Computed values

HSE06 on r²SCAN+rVV10 geometries predicts that a free-standing (011) film of 8 cation layers cut from monoclinic (P21/c) ZrO2 (with 1 × (O replaced by NH) on each face per 38 Å² cell) (remark: not checked against measurements) has a surface formation energy (mean of both faces, relative to the crystal and free NH3 and H2O at 0 K) of 1.92 J/m2, a relative energy (references: monoclinic P21/c bulk, free NH3 and free H2O, 0 K) of 567.0 meV per cation and a surface functionalization energy per O replaced by NH (from the bare film, reactant NH3, byproduct H2O, negative if downhill) of 1.018 eV.
r²SCAN on r²SCAN+rVV10 geometries predicts that a free-standing (100) slab of monoclinic (P21/c) HfO2 with 6 cation layers (in-plane cell optimized, areas taken as A0 (as cut), no surface passivation) (remark: not checked against measurements) has a surface formation energy (mean of both faces) of 1.96 J/m2, an energy above the bulk monoclinic (P21/c) polymorph of 555.2 meV per cation and an abs(E_vac(top face) − E_vac(bottom face)) of 0.00 eV.